Computed values

Task: estimate the PBEsol result for the (100) face of La2Ni4P3 [I-4m2] (slab thickness = 7.9 Å).
Answer: work function 3.79 eV

Q: What does r²SCAN give for the (100) face of NbWMo2 [Immm] (slab thickness = 7.9 Å)?
A: The density of states within about 0.2 eV of the Fermi level is 0.877 states/eV per atom.

Task: estimate the PBEsol result for the (100) face of Na2CdSnS4 [I-4] (slab thickness = 9.7 Å).
Answer: surface energy 0.36 J/m2

Q: What does PBEsol give for the (100) surface of ZrTiAs [I4/mmm] (7.5 Å film)?
A: The work function is 3.77 eV.

Q: What does r2SCAN+rVV10 give for Pd_Zn in Ti2ZnN [P6_3/mmc] (1 out of 8)?
A: The substitution energy is -0.30 eV.

Q: What does r²SCAN give for FeSi-type PdAl?
A: The lattice constant a is 4.864 Å.
Experimentally, PdAl (P213) has a = 4.867 Å (FeSi type (B20), high-temperature phase).

Q: What does SOGGA give for Hf4ZnC2Sb [P-6m2]?
A: The density of states within about 0.4 eV of the Fermi level is 0.468 states/eV per atom.

Task: estimate the PBEsol result for v_Se[0] (site 5 of 5) in Cd3Zn3Se5Te [Cm] (supercell size: 36 atoms, reference: pure elements).
Answer: formation energy 2.40 eV

Q: What does r²SCAN give for Cu4Hg2Ge2Te7S [P1]?
A: The mean distance from Te to its 4 nearest neighbours is 2.656 Å.

Task: estimate the GW (G0W0@r2SCAN) result for ZnPSeS2 [C2/m].
Answer: calculated band gap 3.12 eV

Task: estimate the B3LYP result for BiSb3SeTe5 [Pm] (remark: doubtful: it includes the strain energy of another functional's geometry).
Answer: energy of mixing from Sb4SeTe5 and Bi4SeTe5 in the P2/m structure 2.018 meV/atom

Task: estimate the PBEsol result for In substituting for Ge (site 4 of 8) in SnGe8C [Cm] (1 in 24).
Answer: substitution energy 0.67 eV

Q: What does r2SCAN+D3(BJ)-ATM give for the (100) surface of Ag9Cu [C2/m] (9.9 Å film)?
A: The density of states within about 0.2 eV of the Fermi level is 0.242 states/eV per atom.

Task: estimate the r²SCAN result for a slab model of the (11-20) surface of MnCuGa (around 8 Å in thickness).
Answer: magnetic moment 1.23 μB/atom

Q: What does SCAN0 give for Sn_Nb in Ba3SrNb2O9 [P-3m1] (1 out of 4)?
A: The calculated widest gap near the Fermi level is 3.406 eV, the calculated gap between filled and empty levels is 0.000 eV, the net spin moment of the cell is 1 μB and the largest spin moment on one atom is 0.326 μB.

Task: estimate the r²SCAN result for the (110) face of gadolinium pyrogermanate (Gd2Ge2O7) [C2/m] (slab thickness = 5.5 Å).
Answer: magnetic moment 1.27 μB/atom

Task: estimate the r2SCAN+rVV10 result for a neutral H interstitial in WCo3Ni4 [I4/mmm] (32-atom cell).
Answer: density of states within about 0.4 eV of the Fermi level 0.782 states/eV per atom, spin polarisation near the Fermi level -42.34 %, net spin moment of the cell 24.84 μB and largest spin moment on one atom 2.088 μB

Task: estimate the PBEsol result for BaMgRu2O8 [I-4].
Answer: magnetic moment 0.13 μB/atom

Q: What does PBEsol+DMFT give for TiCo [P4/mmm]?
A: The largest lasting moment of a d shell in the paramagnet is 0.501 μB, the largest instantaneous moment of a d shell is 1.627 μB and the mass enhancement of the quasiparticles is 1.704.

Q: What does HISS give for Ta3Nb5As3P5 [P1]?
A: The density of states within about 0.4 eV of the Fermi level is 0.126 states/eV per atom.

Task: estimate the TASK result for a neutral Cs vacancy in CsNa2SbSe4 [I-42m] (32-atom cell) (remark: doubtful: the moment doesn't fit the electron count, so bands are partly filled on this k-mesh).
Answer: calculated widest gap near the Fermi level 2.414 eV and calculated gap between filled and empty levels 0.000 eV

Task: estimate the HSEsol result for the (100) face of WPt2Ni2 [C2/m] (slab thickness = 9.0 Å).
Answer: work function 4.97 eV

Q: What does PBEsol give for Sn_Pd[0] in PdCuSn2 [P-3m1] (supercell size: 36 atoms, reference: pure elements) (remark: doubtful)?
A: The formation energy is 1.81 eV.

Q: What does PBEsol give for Sc2Pd2Ge [C2/c]?
A: The elastic Debye temperature is 318.4 K.